Computed values

With r2SCAN+rVV10, we obtain for a sheet of MoSTe (remark: doubtful) an ionization energy of 6.09 eV.

With AM05, we obtain for monoclinic lithium zirconium lead oxide (Li4ZrPbO6) (C2) a calculated band gap of 2.57 eV.

Calculations on a neutral lead vacancy defect (Vac_{Pb}) in cubic Laves phase Au2Pb (in the lead-rich limit, using a cell of 24 atoms) with DFT (PBEsol) (remark: doubtful) yield a formation energy of 0.95 eV.

Calculations on a neutral Y-on-Ta antisite in M'-YTaO4 (P2/c) (24-atom cell) with HSE06@PBE (remark: doubtful) yield a net spin moment of the cell of 2 μB.